First-principles data

Cd₃Pd₃As₂ [Pm] | PBEsol | avg. 1NN shell distance (As site): 2.870 Å
AlB₃As₄ [C2/m] | r2SCAN+D3(BJ) | avg. 1NN shell distance (As site): 2.100 Å
As4O4SeTe [C2/m] | PBE+D3(BJ) | avg. 1NN shell distance (As site): 2.161 Å
Ga₄As₂N₃Sb₃ [Cm] | r²SCAN | avg. 1NN shell distance (As site): 1.936 Å